Relaxed structures from a DFT study of Te on Sb's site at the Sb core of the 90° Shockley partial in GaSb (F-43m)

They can include metastable forms and reference structures, such as a clean host or a free molecule. Learned potentials proposed many of the starting structures, and made any amorphous part.

The defect in the dipole's cell (Ga288Sb287Te, charge +1), relaxed in r2SCAN:
576
Lattice="21.2393 -21.3152 0.0118 23.7565 21.3152 -0.032 0 0 17.3492" pbc="T T T"
Sb 22.112 -18.208 0.007
Ga 24.589 -17.306 0.009
Sb 24.477 -14.648 0.005
Ga 19.455 -13.768 0.004
Ga 26.945 -13.713 0
Sb 11.872 -11.124 0.009
Sb 19.428 -11.104 0.004
Sb 26.915 -11.07 -0.001
Ga 21.938 -10.216 0.002
Sb 21.979 -7.554 0.006
Sb 29.432 -7.557 -0.003
Ga 24.486 -6.659 0.003
Ga 31.926 -6.705 0.012
Ga 9.312 -6.626 0.01
Sb 31.99 -4.061 0.03
Sb 39.25 -4.131 -0.001
Sb 9.223 -3.956 0.013
Sb 24.609 -4 0.008
Ga 4.163 -3.102 0.011
Ga 19.655 -3.12 0.002
Ga 27.116 -3.094 0.001
Sb 20.007 -0.47 0.002
Sb 27.416 -0.442 -0.003
Ga 22.52 0.448 -0.01
Ga 1.256 0.452 0.034
Sb 22.848 3.097 -0.001
Sb 30.383 3.098 0.006
Sb 15.517 3.227 -0.002
Ga 32.98 3.923 0.049
Ga 17.995 4.045 -0.001
Ga 25.369 4.005 0.002
Sb 33.058 6.61 0.019
Sb 18.068 6.679 0
Sb 25.498 6.665 -0.002
Ga 35.599 7.486 -0.022
Ga 20.553 7.555 -0.007
Ga 28.017 7.552 0.003
Sb 20.581 10.202 -0.008
Sb 28.063 10.217 -0.007
Ga 15.612 11.043 0.009
Ga 23.069 11.098 -0.014
Ga 30.581 11.101 0.002
Sb 15.589 13.68 0.036
Sb 23.036 13.755 -0.019
Sb 30.561 13.773 -0.014
Ga 18.069 14.546 -0.02
Ga 25.527 14.652 -0.02
Sb 25.424 17.312 -0.027
Ga 20.439 18.159 -0.026
Ga 34.484 -3.249 0.124
Sb 3.791 -0.444 0.096
Ga 8.6 0.434 0.076
Ga 14.949 0.666 0.335
Sb 34.889 -0.651 0.432
Ga 12.659 0.658 1.339
Sb 37.548 -0.642 1.88
Sb 13.234 -3.868 2.002
Sb 11.87 3.149 2.025
Sb 30.624 -11.094 2.144
Ga 13.176 -6.562 2.09
Ga 37.994 -3.242 2.138
Ga 15.86 -3.055 2.143
Sb 31.033 -0.484 2.133
Ga 42.539 0.468 2.137
Ga 36.894 3.812 2.138
Ga 7.027 4.059 2.119
Ga 14.285 4.14 2.131
Sb 36.866 6.533 2.137
Ga 9.413 7.591 2.099
Ga 21.778 14.622 2.15
Sb 21.678 17.276 2.144
Ga 24.142 18.19 2.141
Sb 18.364 -18.204 2.16
Ga 20.856 -17.3 2.171
Sb 20.733 -14.647 2.17
Sb 28.18 -14.616 2.151
Ga 15.632 -13.818 2.169
Ga 23.227 -13.759 2.169
Sb 15.639 -11.126 2.163
Sb 23.19 -11.102 2.168
Ga 33.127 -10.285 2.157
Ga 10.621 -10.178 2.182
Ga 18.161 -10.223 2.175
Ga 25.68 -10.203 2.171
Sb 33.119 -7.66 2.161
Sb 25.712 -7.551 2.17
Sb 10.639 -7.476 2.172
Sb 18.207 -7.547 2.184
Ga 35.597 -6.811 2.243
Ga 20.734 -6.669 2.177
Ga 28.207 -6.67 2.163
Sb 5.466 -3.964 2.188
Sb 20.863 -4.004 2.188
Sb 28.303 -4.015 2.166
Ga 23.388 -3.102 2.176
Ga 30.796 -3.143 2.183
Ga 7.977 -3.024 2.224
Sb 16.408 -0.436 2.243
Sb 23.678 -0.447 2.187
Ga 18.901 0.435 2.205
Ga 5.092 0.461 2.248
Ga 26.203 0.469 2.161
Sb 34.244 2.973 2.231
Sb 4.589 3.104 2.167
Sb 19.146 3.091 2.17
Sb 26.602 3.112 2.175
Ga 21.641 3.99 2.172
Ga 29.163 3.99 2.19
Sb 21.764 6.648 2.164
Sb 29.275 6.66 2.175
Sb 14.347 6.753 2.165
Ga 16.847 7.55 2.167
Ga 31.821 7.515 2.199
Ga 24.262 7.554 2.166
Sb 16.856 10.183 2.173
Sb 24.309 10.216 2.16
Sb 31.86 10.208 2.172
Ga 19.338 11.068 2.163
Ga 26.813 11.115 2.16
Sb 19.305 13.714 2.161
Sb 26.796 13.78 2.153
Ga 29.304 14.683 2.159
Sb 23.799 20.85 2.152
Sb 35.562 -4.184 2.315
Sb 7.679 -0.358 2.412
Ga 33.53 0.375 2.459
Sb 12.672 -0.382 3.87
Ga 38.678 0.435 4.149
Ga 12.082 -2.982 4.224
Sb 41.252 -0.474 4.229
Ga 10.67 4.104 4.224
Sb 22.111 -18.204 4.342
Ga 24.59 -17.305 4.346
Sb 16.954 -14.662 4.333
Sb 24.467 -14.654 4.339
Ga 19.464 -13.77 4.338
Ga 26.947 -13.767 4.335
Sb 11.878 -11.124 4.343
Sb 19.437 -11.107 4.338
Sb 26.899 -11.119 4.335
Ga 29.383 -10.251 4.32
Ga 14.387 -10.175 4.322
Ga 21.944 -10.221 4.338
Sb 21.986 -7.56 4.339
Sb 29.38 -7.618 4.33
Sb 14.411 -7.478 4.299
Ga 31.881 -6.844 4.328
Ga 24.488 -6.66 4.338
Sb 31.879 -4.228 4.325
Sb 39.217 -4.067 4.326
Sb 24.611 -4.003 4.339
Ga 4.131 -3.113 4.344
Ga 27.115 -3.107 4.334
Sb 3.763 -0.453 4.349
Sb 27.377 -0.451 4.333
Ga 29.874 0.434 4.293
Ga 1.254 0.461 4.329
Sb 15.433 3.098 4.278
Sb 22.854 3.099 4.344
Sb 38.302 3.076 4.294
Sb 8.197 3.227 4.322
Ga 17.922 3.97 4.331
Ga 25.374 4.01 4.341
Ga 40.821 3.991 4.293
Sb 18.037 6.624 4.333
Sb 10.648 6.735 4.255
Sb 25.508 6.674 4.334
Ga 20.526 7.518 4.331
Ga 35.618 7.486 4.317
Ga 13.126 7.595 4.335
Ga 28.027 7.574 4.335
Sb 13.117 10.218 4.336
Sb 20.567 10.172 4.326
Sb 28.087 10.245 4.327
Ga 15.622 11.024 4.349
Ga 23.053 11.084 4.327
Ga 30.61 11.151 4.329
Sb 23.024 13.743 4.32
Sb 30.625 13.839 4.32
Ga 18.056 14.597 4.323
Ga 25.513 14.64 4.318
Sb 25.402 17.299 4.311
Ga 20.417 18.191 4.293
Ga 16.955 -6.62 4.351
Ga 9.396 -6.508 4.351
Sb 17.047 -3.946 4.364
Sb 9.421 -3.794 4.354
Ga 19.62 -3.097 4.355
Sb 19.968 -0.447 4.438
Ga 15.156 0.424 4.396
Ga 22.506 0.448 4.391
Sb 30.419 3.059 4.359
Ga 33.048 3.876 4.422
Sb 33.08 6.58 4.38
Sb 15.607 13.651 4.373
Ga 34.299 -3.296 4.486
Ga 8.792 0.661 4.68
Sb 33.806 -0.7 4.95
Ga 11.073 0.646 5.69
Sb 31.196 -0.661 6.294
Sb 37.698 -0.504 6.387
Ga 42.487 0.45 6.419
Sb 11.819 3.139 6.373
Ga 9.42 7.576 6.443
Sb 18.342 -18.212 6.504
Ga 20.84 -17.313 6.511
Sb 20.724 -14.655 6.512
Sb 28.176 -14.609 6.521
Ga 15.69 -13.757 6.503
Ga 23.22 -13.77 6.512
Sb 15.668 -11.084 6.489
Sb 23.181 -11.112 6.511
Sb 30.626 -11.101 6.487
Ga 33.116 -10.251 6.517
Ga 10.625 -10.183 6.514
Ga 18.187 -10.206 6.506
Ga 25.672 -10.218 6.502
Sb 25.699 -7.567 6.508
Sb 33.109 -7.624 6.523
Sb 10.64 -7.482 6.516
Sb 18.229 -7.541 6.503
Ga 35.603 -6.813 6.545
Ga 20.753 -6.664 6.509
Ga 28.194 -6.704 6.503
Ga 13.173 -6.565 6.489
Sb 28.264 -4.058 6.508
Sb 5.441 -3.994 6.502
Sb 20.884 -4.005 6.508
Sb 13.223 -3.87 6.478
Ga 30.758 -3.261 6.483
Ga 37.963 -3.17 6.475
Ga 23.411 -3.105 6.514
Ga 7.94 -3.05 6.502
Sb 23.751 -0.455 6.532
Ga 26.26 0.472 6.525
Sb 4.582 3.119 6.507
Sb 19.117 3.083 6.51
Sb 26.611 3.118 6.509
Ga 14.303 4.004 6.464
Ga 21.626 3.977 6.505
Ga 29.164 4.002 6.499
Ga 37.022 3.968 6.505
Ga 7.035 4.07 6.518
Sb 21.755 6.639 6.502
Sb 36.939 6.64 6.488
Sb 14.325 6.655 6.486
Sb 29.276 6.669 6.502
Ga 16.819 7.508 6.5
Ga 24.256 7.544 6.499
Ga 31.814 7.543 6.516
Sb 16.849 10.147 6.509
Sb 24.305 10.205 6.494
Sb 31.858 10.225 6.499
Ga 19.329 11.052 6.488
Ga 26.808 11.101 6.493
Sb 19.305 13.701 6.476
Sb 26.784 13.765 6.485
Ga 21.771 14.636 6.481
Ga 29.29 14.66 6.481
Sb 21.667 17.296 6.468
Ga 24.137 18.205 6.474
Sb 23.801 20.867 6.46
Sb 35.571 -4.186 6.592
Ga 15.815 -3.017 6.557
Sb 7.343 -0.432 6.608
Ga 18.67 0.44 6.599
Ga 4.864 0.458 6.552
Sb 34.503 3.044 6.589
Sb 16.069 -0.355 6.744
Ga 35.251 0.464 6.817
Sb 11.068 -0.414 8.201
Sb 14.448 -7.524 8.637
Sb 39.221 -4.107 8.615
Ga 11.727 -3.011 8.55
Sb 27.569 -0.454 8.62
Sb 41.375 -0.478 8.621
Ga 30.163 0.45 8.605
Ga 38.872 0.402 8.57
Sb 30.469 3.098 8.638
Ga 10.684 4.087 8.559
Sb 10.638 6.717 8.612
Sb 23.033 13.76 8.65
Ga 18.062 14.566 8.636
Sb 25.421 17.317 8.642
Ga 20.414 18.175 8.636
Sb 22.103 -18.208 8.684
Ga 24.582 -17.308 8.685
Sb 16.957 -14.653 8.679
Sb 24.473 -14.65 8.682
Ga 19.464 -13.76 8.684
Ga 26.941 -13.716 8.677
Sb 11.882 -11.111 8.688
Sb 19.436 -11.095 8.682
Sb 26.912 -11.073 8.676
Ga 14.402 -10.205 8.665
Ga 21.945 -10.211 8.681
Ga 29.405 -10.205 8.657
Sb 29.428 -7.56 8.673
Sb 21.987 -7.548 8.684
Ga 16.985 -6.654 8.676
Ga 24.496 -6.656 8.683
Ga 31.921 -6.701 8.691
Ga 9.314 -6.627 8.684
Sb 31.973 -4.055 8.689
Sb 9.224 -3.956 8.688
Sb 17.113 -3.99 8.673
Sb 24.626 -3.993 8.687
Ga 4.16 -3.1 8.683
Ga 19.665 -3.115 8.685
Ga 27.14 -3.096 8.683
Sb 20.023 -0.466 8.688
Ga 22.544 0.445 8.687
Ga 1.237 0.451 8.699
Sb 38.325 3.037 8.665
Sb 8.26 3.113 8.657
Sb 22.851 3.097 8.676
Sb 15.514 3.228 8.675
Ga 33.07 3.92 8.703
Ga 17.991 4.048 8.676
Ga 25.373 4.003 8.674
Ga 40.818 3.998 8.657
Sb 33.089 6.611 8.669
Sb 18.065 6.681 8.675
Sb 25.499 6.664 8.671
Ga 28.018 7.549 8.669
Ga 35.626 7.504 8.662
Ga 13.125 7.561 8.651
Ga 20.55 7.557 8.666
Sb 13.116 10.192 8.662
Sb 20.579 10.204 8.662
Sb 28.065 10.216 8.664
Ga 15.617 11.017 8.674
Ga 23.066 11.103 8.659
Ga 30.581 11.105 8.667
Sb 15.6 13.645 8.691
Sb 30.561 13.776 8.657
Ga 25.524 14.657 8.653
Ga 34.479 -3.275 8.805
Sb 3.779 -0.443 8.766
Ga 8.601 0.434 8.751
Ga 14.944 0.667 9.013
Sb 34.961 -0.683 9.196
Ga 12.655 0.659 10.015
Sb 37.589 -0.682 10.622
Sb 13.234 -3.867 10.678
Sb 11.868 3.15 10.701
Sb 28.18 -14.614 10.828
Ga 15.637 -13.816 10.849
Ga 23.227 -13.757 10.849
Sb 15.645 -11.123 10.843
Sb 23.195 -11.099 10.847
Sb 30.621 -11.089 10.824
Ga 33.117 -10.265 10.842
Ga 25.686 -10.197 10.849
Sb 10.64 -7.474 10.849
Ga 28.222 -6.657 10.844
Ga 13.177 -6.56 10.768
Ga 38.001 -3.292 10.793
Ga 15.86 -3.054 10.819
Ga 26.341 0.451 10.822
Ga 42.524 0.459 10.798
Sb 4.588 3.105 10.842
Sb 19.146 3.096 10.845
Sb 26.629 3.107 10.83
Ga 36.898 3.811 10.832
Ga 21.641 3.994 10.844
Ga 29.189 3.972 10.828
Ga 7.027 4.061 10.795
Ga 14.283 4.14 10.807
Sb 36.875 6.534 10.827
Sb 29.287 6.649 10.828
Sb 21.763 6.652 10.837
Sb 14.346 6.753 10.842
Ga 16.846 7.55 10.845
Ga 31.825 7.526 10.842
Ga 9.411 7.596 10.777
Ga 24.261 7.556 10.837
Sb 24.308 10.218 10.831
Sb 31.861 10.215 10.831
Ga 19.336 11.07 10.829
Ga 26.813 11.115 10.83
Sb 19.303 13.715 10.815
Sb 26.794 13.78 10.825
Ga 21.776 14.624 10.819
Ga 29.303 14.682 10.831
Sb 21.673 17.278 10.798
Ga 24.137 18.191 10.808
Sb 23.789 20.851 10.821
Sb 18.359 -18.21 10.852
Ga 20.851 -17.302 10.856
Sb 20.732 -14.648 10.851
Ga 10.624 -10.176 10.86
Ga 18.166 -10.219 10.853
Sb 33.109 -7.636 10.854
Sb 18.215 -7.543 10.862
Sb 25.725 -7.543 10.85
Ga 35.609 -6.866 10.89
Ga 20.743 -6.663 10.856
Sb 5.463 -3.965 10.86
Sb 20.882 -3.997 10.866
Sb 28.334 -4.001 10.852
Ga 23.414 -3.097 10.858
Ga 30.835 -3.132 10.872
Ga 7.974 -3.024 10.898
Sb 31.155 -0.483 10.862
Sb 16.407 -0.435 10.918
Sb 23.769 -0.447 10.853
Ga 18.898 0.439 10.88
Ga 5.087 0.461 10.918
Sb 34.249 3.016 10.916
Sb 16.855 10.182 10.851
Sb 35.588 -4.26 10.961
Sb 7.676 -0.359 11.084
Ga 33.618 0.419 11.166
Sb 12.669 -0.383 12.544
Ga 12.078 -2.982 12.898
Sb 41.313 -0.492 12.936
Ga 38.746 0.354 12.865
Ga 10.669 4.105 12.899
Sb 10.649 6.737 12.93
Sb 22.119 -18.202 13.018
Ga 24.597 -17.297 13.022
Sb 16.938 -14.691 13.013
Sb 24.476 -14.644 13.016
Ga 19.45 -13.783 13.017
Ga 26.957 -13.747 13.012
Sb 11.879 -11.126 13.023
Sb 19.433 -11.116 13.015
Sb 26.919 -11.094 13.012
Ga 14.385 -10.177 13
Ga 21.943 -10.222 13.015
Ga 29.403 -10.205 12.999
Sb 21.995 -7.559 13.017
Sb 29.425 -7.561 13.013
Sb 14.411 -7.48 12.975
Ga 24.5 -6.651 13.017
Ga 31.918 -6.713 13.022
Ga 16.955 -6.621 13.026
Ga 9.393 -6.508 13.025
Sb 31.984 -4.074 13.038
Sb 39.257 -4.106 12.968
Sb 24.642 -3.993 13.021
Sb 17.05 -3.946 13.037
Sb 9.418 -3.794 13.028
Ga 4.128 -3.116 13.017
Ga 19.623 -3.095 13.025
Ga 27.155 -3.09 13.028
Sb 3.764 -0.455 13.021
Sb 27.492 -0.442 13.034
Ga 22.533 0.446 13.035
Ga 1.255 0.46 12.996
Sb 38.261 2.995 13.002
Sb 15.434 3.098 12.952
Sb 22.863 3.099 13.008
Sb 30.41 3.103 13.029
Sb 8.197 3.227 12.996
Ga 17.922 3.975 13.007
Ga 25.388 4.003 13.001
Ga 40.781 3.956 12.984
Sb 18.037 6.63 13.011
Sb 33.063 6.633 13.036
Sb 25.513 6.669 12.999
Ga 20.526 7.523 13.004
Ga 35.613 7.483 12.998
Ga 13.125 7.599 13.01
Ga 28.034 7.563 12.995
Sb 13.118 10.223 13.01
Sb 20.565 10.177 12.998
Sb 28.088 10.237 12.994
Ga 15.624 11.027 13.029
Ga 23.053 11.083 12.999
Ga 30.61 11.145 12.999
Sb 23.022 13.741 12.99
Sb 30.624 13.835 12.992
Ga 18.068 14.567 12.991
Ga 25.512 14.639 12.99
Sb 25.398 17.298 12.981
Ga 20.447 18.173 12.97
Ga 34.44 -3.168 13.088
Sb 34.993 -0.605 13.143
Sb 19.985 -0.446 13.097
Ga 15.152 0.424 13.068
Ga 30.029 0.46 13.058
Ga 32.994 3.956 13.073
Sb 15.608 13.651 13.051
Ga 8.79 0.661 13.353
Ga 11.072 0.646 14.365
Sb 11.819 3.138 15.047
Te 37.723 -0.634 15.139
Ga 42.538 0.449 15.104
Ga 14.304 4.002 15.137
Ga 9.424 7.585 15.116
Sb 21.678 17.28 15.149
Sb 23.836 20.865 15.145
Sb 18.35 -18.22 15.178
Ga 20.846 -17.311 15.185
Sb 20.728 -14.653 15.187
Sb 28.181 -14.603 15.194
Ga 15.634 -13.819 15.176
Ga 23.225 -13.761 15.186
Sb 15.642 -11.128 15.163
Sb 23.193 -11.101 15.185
Sb 30.633 -11.089 15.16
Ga 10.62 -10.182 15.188
Ga 18.164 -10.232 15.179
Ga 25.685 -10.196 15.177
Ga 33.121 -10.232 15.185
Sb 18.218 -7.561 15.175
Sb 33.124 -7.601 15.192
Sb 10.636 -7.482 15.19
Sb 25.726 -7.539 15.185
Ga 35.615 -6.775 15.223
Ga 20.743 -6.675 15.18
Ga 13.17 -6.566 15.162
Ga 28.225 -6.649 15.183
Sb 5.438 -3.998 15.176
Sb 20.878 -4.012 15.178
Sb 28.345 -3.993 15.199
Sb 13.221 -3.87 15.15
Ga 38.063 -3.293 15.161
Ga 7.937 -3.051 15.176
Ga 23.406 -3.108 15.181
Ga 30.85 -3.111 15.206
Ga 15.813 -3.017 15.228
Sb 23.742 -0.457 15.188
Sb 31.261 -0.476 15.234
Ga 4.864 0.459 15.225
Ga 26.248 0.472 15.173
Sb 34.258 2.994 15.246
Sb 4.588 3.121 15.18
Sb 19.122 3.083 15.18
Sb 26.602 3.119 15.181
Ga 36.878 3.813 15.178
Ga 21.632 3.978 15.172
Ga 29.147 4.014 15.185
Ga 7.039 4.074 15.192
Sb 36.874 6.533 15.165
Sb 21.758 6.641 15.173
Sb 14.328 6.652 15.157
Sb 29.267 6.678 15.178
Ga 16.818 7.516 15.179
Ga 24.261 7.54 15.169
Ga 31.805 7.548 15.198
Sb 16.847 10.157 15.194
Sb 24.306 10.202 15.166
Sb 31.853 10.229 15.178
Ga 19.331 11.048 15.168
Ga 26.81 11.095 15.164
Sb 19.308 13.695 15.158
Sb 26.784 13.76 15.158
Ga 21.777 14.623 15.16
Ga 29.289 14.654 15.156
Ga 24.145 18.199 15.153
Sb 35.597 -4.148 15.25
Sb 7.342 -0.432 15.283
Ga 33.872 0.329 15.337
Ga 18.673 0.44 15.258
Sb 16.071 -0.356 15.411
Sb 11.069 -0.414 16.876
Ga 11.726 -3.011 17.223
Ga 10.686 4.087 17.232
Sb 16.943 -14.667 17.348
Ga 14.391 -10.216 17.334
Ga 29.408 -10.202 17.328
Sb 14.441 -7.533 17.308
Ga 16.978 -6.661 17.346
Sb 17.105 -3.996 17.343
Sb 41.433 -0.493 17.3
Ga 38.95 0.388 17.265
Ga 29.933 0.464 17.297
Sb 38.305 3 17.314
Sb 8.262 3.113 17.331
Ga 40.802 3.986 17.315
Sb 10.641 6.717 17.283
Ga 13.129 7.559 17.32
Sb 13.122 10.189 17.324
